| compound | symmetry | case | method | remark | result |
|---|---|---|---|---|---|
| wurtzite AlN | P63mc | Fe on Al's site, charge 0, spin 5/2, about C3v symmetry | PBEsol on HSE06 geometries | - | net spin on all the Al atoms 0.19 electrons; net spin on all the Fe atoms 3.81 electrons; net spin on all the N atoms 0.99 electrons |
| thiophene adsorbed on Si(111), with one H on each top Si atom | - | coverage 0.87 per nm², intact | RPBE-D3//r2SCAN+rVV10 | not checked against measurements | adsorption energy (negative if bound) -0.31 eV |
| P-substituted 2H-WSe₂ (P63/mmc, 2.08% of Se replaced, N_P = 6.7×10²⁰ cm⁻³) | - | layered bulk, neutral dopants in a periodic supercell, undoped r2SCAN+rVV10 lattice parameters, without SOC | r2SCAN on r2SCAN+rVV10 geometries | the same calculation in HSE06 missed its lab check; the sampled k-points may miss some valleys | optical effective mass (undoped host with as many holes in jellium) 0.860 m_e; unscreened plasma energy (undoped host with as many holes in jellium) 1.04 eV |
| the reaction AlH* → Al* + H* on Al-terminated D023-ZrAl3(110) | - | - | harmonic transition-state theory on optB88-vdW//rev-vdW-DF2 | the same calculation in rev-vdW-DF2 missed its lab check on barriers | log10 of the forward rate constant in s⁻¹ (200 °C) 9.3; log10 of the forward rate constant in s⁻¹ (300 °C) 10.0; log10 of the forward rate constant in s⁻¹ (400 °C) 10.4; log10 of the backward rate constant in s⁻¹ (300 °C, per site at unit coverages) 8.5 |
| Si₀.₅Ge₀.₅(100) (2×1), H-capped on every dimer atom, with 0.8 nm⁻² of extra O added | - | recoil ejection of SiH from the surface, kick along the outward normal to the group SiH as a whole, which has 1 Si-Si, 1 Si-Ge and 1 Si-O bonds to the surface and whose Si lies 1.38 Å below the highest atom, 1.22 nm² cell at 0 K | r2SCAN molecular dynamics | not checked against measurements | outward kinetic energy left to the SiH once it has escaped (estimated after a recoil of 11.85 eV) 0.83 eV |
| surface obtained by adsorbing 0.8 HBr per nm² on the bare (001) face of anatase TiO₂ | - | cell area 1.28 nm² | r2SCAN+rVV10 | a rebuilt layer, which a real surface needn't reach; from a provisional projection; the starting surface has a lower form | mean H-O ICOHP (added H bonded to 1 O) -9.44 eV; mean H-O bond order ICOBI (added H bonded to 1 O) 0.79 |
| amorphous oxide with a metal composition of In:Ga:Zn = 1:1:4 | - | O atom (bonded to 1 In, 2 Ga and 1 Zn; to 1 In and 2 Ga without the defect; 2.63 Å from the defect) at interstitial H (charge +1; as a hydroxyl; nearest metals Zn at 2.4 Å, Ga at 2.4 Å, Zn at 2.6 Å, In at 2.7 Å and Ga at 2.8 Å) | r2SCAN meta-GGA | such values missed their lab check; a learned potential made the glass; includes a lasting rearrangement of the glass | quadrupole coupling C_Q of ¹⁷O 4.01 MHz; field-gradient asymmetry η 0.45 |
| α-cristobalite SiO₂(101) surface with 4.9 single silanol groups per nm² | - | band of the symmetric Hf-O stretch of O bonded to two Hf (mixed with the symmetric Hf-O stretch of OH bonded to two Hf; one mode per cell) at the reacting site after the step Hf-O-H* + HfCl4 → Hf-O-HfCl3* + HCl (earlier: HfCl4 binds at O-H and loses Cl as HCl, then H2O replaces the grafted group's Cl with OH, releasing HCl (three times)), simulation cell of 1.6 nm² | DFT (PBEsol) | such values missed their lab check in r2SCAN+rVV10; the product may have lower forms; less sure, as it couples to atoms that were held | harmonic wavenumber 617 cm-1 |
| HCOOH adsorbed on a free monolayer of WS2 | - | coverage 0.72 per nm², intact | ωB97M-V//r2SCAN+rVV10 | not checked against measurements | adsorption energy (negative if bound) -0.25 eV |
| corundum (Al₂O₃) | - | substitutional Li impurity at the Al site, charge -1, spin 1/2, about C1 symmetry, nucleus: Al with 6 O at 1.83 to 1.97 Å, 1.87 Å from the atom with the most spin | PBEsol on HSE06 geometries | the isotropic part lacks core polarization | isotropic ²⁷Al hyperfine coupling a -18.7 MHz; axial ²⁷Al hyperfine coupling b (A∥ = a + 2b) 0.78 MHz |
| Ti(N(CH3)2)2Cl2 adsorbed on Al-terminated Al3Ti(110) precovered with 17.1 H per nm² | - | A = 1.4 nm² | rev-vdW-DF2 | the layer rearranges into a higher form than its reference, and a lower one may exist; the search may have missed a lower arrangement of the layer | shortest bond from adsorbate Ti to surface Al 2.75 Å; shortest bond from adsorbate N to surface Al 1.98 Å; shortest bond from adsorbate Cl to surface Al 2.31 Å; longest Ti-N bond length within the adsorbate 2.16 Å; longest C-N bond length within the adsorbate 1.49 Å; longest Ti-Cl bond length within the adsorbate 2.56 Å |
| fluorinated monoclinic HfO2(001), with 7.6 bridging F per nm² | - | F atom (bonded to Cl, and to Hf of the surface) of intact adsorbed ClF3, coverage 0.95 per nm² | r2SCAN ΔSCF on r2SCAN+rVV10 geometries | its lab check passed, but had no case like this; one of several forms of this termination; the surface is metastable, as it has a lower form; at best metastable, as a reacted form is lower; less sure, as electrons probably drifted into a level that the hole pulls down | core-level F 1s binding energy (from the vacuum level of the adsorbate-free surface, calibrated to one measured line) 691.61 eV |
| hexagonal GaN | - | substitutional Ca impurity at the Ga site complexed with a substitutional Fe impurity at the Ga site, charge 0, spin 2, about Cs symmetry, nucleus: Ga with 4 N at 1.94 to 1.96 Å, 3.21 Å from the atom with the most spin, mean of 2 alike | PBEsol on HSE06 geometries | - | quadrupole coupling eQVzz/h of ⁶⁹Ga 7.76 MHz; net spin on the atom (in its Voronoi cell) 0.016 electrons |
| amorphous Si₃N₄ bearing fluorine and NH in a rearranged geometry | - | one impact of a neutral 35 eV Ar atom, normal-incidence trajectory, lateral offset 1.77 Å from H (0.7 Å above top) and 1.30 Å from N (at top), T = 0 K, evaluated when the force on the projectile is greatest | r2SCAN meta-GGA | not checked against measurements; one trajectory, not a mean; a learned potential made the glass | potential energy (relative to the slab at rest and the projectile far away) 15.92 eV |
| zinc on the silicon site near the interface of a-SiO₂ on a-InGaZnO₄ | - | interface 1, depth 5.3 Å into a-SiO₂, 4 oxygen neighbors | TASK | one site in one model; a metastable level in HSE06; involves a charge at which the stack's own anions bond to each other; the same calculation in HSE06 missed its lab check | transition level above valence band of amorphous InGaZnO4 (0/-1) 0.96 eV |
| cubic GaAl₃P₄ | P4̄3m | substitutional Li impurity at the Ga site, alloy with an ordered atomic arrangement | r2SCAN meta-GGA | this charge state isn't settled | distance from the Li atom to its nearest neighbour, P (charge 0) 2.41 Å; displacement of the Li atom from the lattice site (charge 0) 0.05 Å |
| amorphous oxide with a metal composition of In:Ga:Zn = 2:3:1 | - | Ga atom (neighbours O at 1.81, 1.85, 1.85 and 1.94 Å; nearest metal In at 3.05 Å; 2.7 Å from the defect) at interstitial H (charge +1; as a hydroxyl; nearest metals Ga at 2.5 Å, In at 2.6 Å, Ga at 2.7 Å, In at 2.9 Å and Ga at 2.9 Å) | r2SCAN meta-GGA | not checked against measurements; a learned potential made the glass; without the cell's charged background, about 0.2 eV higher per unit of positive charge; with the core hole its sign may differ | initial-state Ga 1s binding-energy shift (relative to its element's mean in the defect-free film) 0.09 eV; initial-state Ga 1s binding-energy shift (relative to the same atom without the defect) 0.16 eV |
| transition state of the gas-phase ligand exchange MoHCp(CO)3 + SiH2Cl2 → MoCpCl(CO)3 + SiH3Cl | - | singlet pathway | ωB97X-D3(BJ) | - | Si-H distance (forming bond) 1.51 Å; Si-H Mayer bond order (forming bond) 0.71 |
| amorphous oxide with a metal composition of In:Ga:Zn = 1:2:1 | - | H atom (neighbours In at 1.75 Å (which has 4 O), In at 2.29 Å (5 O); nearest O at 2.56 and 2.57 Å) at an O vacancy holding one H (charge -1; as H on metal; the missing O was bonded to 2 In and 1 Ga; nearest metals Zn at 1.6 Å, Ga at 1.7 Å, In at 2.3 Å, In at 2.5 Å and In at 3.7 Å) | r2SCAN meta-GGA | such values missed their lab check, which had only other elements; a learned potential made the glass; metals trap two of the electrons, and in HSE06 such forms are almost never as stable as charge +1 | quadrupole coupling C_Q of ²H 0.053 MHz; field-gradient asymmetry η 0.29 |
| wurtzite AlN co-doped with Si on 2.08% of cation sites and C on 2.08% of anion sites | - | zero external stress, random alloy modelled by one Al₄₇SiCN₄₇ SQS | r2SCAN+rVV10 | - | mean bond length of C 1.880 Å |
| clean Ta(110) | - | O atom (bonded to C, and to 3 Ta of the surface; one of 4 alike) of intact adsorbed Mo(CO)6, coverage 0.81 × 10¹⁴ cm⁻² | r2SCAN on r2SCAN+rVV10 geometries | - | Bader charge of O (ground state) -1.21 e; Bader charge of O (with the core hole, counting its charge) -0.78 e; adsorbate's gain of Bader electrons with the core hole (which overstates the charge transfer) 0.73 |
| Si substituting for Ti at the Σ5 (210)[001] symmetric tilt boundary in rocksalt TiN | - | substitutional at the most open Ti site, one solute per 0.80 nm² | r2SCAN meta-GGA | not checked against measurements | segregation energy from a substitutional site in bulk TiN (negative if bound) -0.32 eV |
| bare Ge(100), with buckled dimers (p(2×2)) | - | reaction H2 → H* + H* (dissociative adsorption), surface supercell of 1.28 nm² | r2SCAN+rVV10 | not checked against measurements | adsorption energy before reaction (negative if bound) -0.06 eV; reaction energy (from the separated reactants to the product) -1.03 eV; reaction energy (from the separated reactants to the product, at the best site found) -1.25 eV |
| the reaction Ti(N(CH3)2)3(Cp)* + H* → Ti(N(CH3)2)3* + CpH* on Si/Ti-terminated C54-TiSi2(131) (axes a < b < c) | - | - | harmonic transition-state theory on r2SCAN+rVV10//rev-vdW-DF2 | the same calculation in rev-vdW-DF2 missed its lab check on barriers; only an estimate, as no saddle converged | log10 of the backward rate constant in s⁻¹ (300 °C, per site at unit coverages) -7.2 |
| clean Pt(111) | - | ordered monolayer of the carboxylic acid C11H5F17O2 (R-COOH → RCOO* + ½ H2, R = 1H,1H,2H,2H-perfluorodecyl), grafting density 2.5 molecules/nm², 1 per simulation cell | rev-vdW-DF2 | - | number of gauche bonds in the tails 0 per cell; mean number of bonds to the surface 2 per molecule; mean bond length from the molecule's O to the surface's Pt 2.12 Å |
| amorphous Ga₂O₃ | - | Ga atom (bonded to 4 O at 1.83 to 1.92 Å) (the lower in coupling of 2 such), defect-free, melt-quenched sample 6 | r2SCAN meta-GGA | such values missed their lab check; a learned potential made the glass; the sign means little, as η is near 1 | quadrupole coupling C_Q of ⁷¹Ga -18.3 MHz; field-gradient asymmetry η 0.91 |
| 2H-WSe2 | P63/mmc | interstitial Ta, in the growth that favours it most, with chemical potentials relative to the elements of -0.97 eV for Ta | r2SCAN+rVV10 with HSE06 band edges | a lower state may be missing; the defect may not keep this charge in a larger cell; not checked against measurements | formation energy with Fermi level at valence band top (charge -3) 11.16 eV |
| cubic AlP | - | Au interstitial, chemical potentials referenced to the elemental phases | rev-vdW-DF2 with HSE06 band edges | a lower state may be missing; not checked against measurements | formation energy with Fermi level in mid gap 2.36 eV; most stable charge with Fermi level in mid gap 1 e |
| additional C atom in a-W₃₆Si₁₄N₅₀ | - | one amorphous cell, bottleneck saddle of the minimum-barrier percolation path, N 1.29 Å, W 2.18 Å, W 2.28 Å nearby, zero-point energy excluded | PBEsol on rescaled r2SCAN geometries | not checked against measurements; the glass itself settled at a saddle, which makes this unsure; for H in metallic glasses such barriers are mostly above the measured ones; a learned potential made the glass | activation energy of permeation (per atom, from diamond) 2.92 eV |
| amorphous In-Zn mixed oxide with a molar In-to-Zn ratio of 5:1 | - | O atom (bonded to 4 In at 2.15 to 2.34 Å), defect-free, melt-quenched sample 4 | r2SCAN meta-GGA | such values missed their lab check; a learned potential made the glass | quadrupole coupling C_Q of ¹⁷O 1.89 MHz; field-gradient asymmetry η 0.40 |
| the gas-phase ligand exchange Mo(N(CH3)2)4 + SiH2I2 → Mo(N(CH3)2)3I + SiH2IN(CH3)2 | - | - | transition-state theory with Eckart tunneling on ωB97M-V//ωB97X-D3(BJ) | not checked against measurements; part of the path wasn't followed, so the barrier may be higher; one step's saddle wasn't found in DFT; overstated, as the saddle lies below the reactants | log10 of the reaction probability per collision (100 °C, high-pressure limit) -9.7; log10 of the reaction probability per collision (200 °C, high-pressure limit) -9.3; log10 of the reaction probability per collision (300 °C, high-pressure limit) -9.0; log10 of the reaction probability per collision (400 °C, high-pressure limit) -8.7 |
| CuAu-I ordered InGaAs₂ | - | substitutional Au impurity at the Ga site, μ_tot(q = 0) = 0 μB, μ_tot(q = -1) = 1 μB | r2SCAN + one-dimensional multiphonon theory with HSE06 coupling | the spin is unsure; from an extrapolated curve; other routes probably dominate; depends on where the coupling is taken; such values missed their lab check badly, and real capture can be far faster | direct multiphonon capture cross-section at 300 K (hole capture at charge -1) 1.8e-18 cm² |